Calculated properties

Within transition-state theory on rev-vdW-DF2//r2SCAN+rVV10 (no better than guessing on published processes), the initial uptake of (2,4-dimethylpentadienyl)(ethylcyclopentadienyl)ruthenium after the inhibitor acetylacetone (enol) (100 Pa; a full layer wherever it stays) on clean Ru(0001) compared with amorphous SiO2 with an OH density of 4.1 nm⁻² (precursor at 10 Pa) (remark: this method missed its lab check on sticking probabilities; first steps on ideal surfaces, not a film's selectivity; one patch of a glass that a learned potential made; the slab has a lower form; this approach missed its lab check on selectivity; uptake on Ru(0001) may be too high; uptake on SiO2 is rough) is found to have an orders of magnitude by which uptake on Ru(0001) is faster than on SiO2 at 250 °C of -3.4 and an orders of magnitude by which uptake on Ru(0001) is faster than on SiO2 at 350 °C of -3.8.